crystal & symmetry & system & theory & volume [Å³/atom] \\
\hline
CuPN2 & No. 122 & - & DFT (LDA) & 9 \\
B2NSb & No. 160 & - & PET-OMAD-S (machine-learned potential) & 12 \\
CoFePdNi5 & No. 123 & - & DFT-PBEsol & 11 \\
ordered In0.5Al0.5P & No. 156 & P3m1 chemical order, 17% hetero-pairs & GFN1-xTB (tight binding) & 24 \\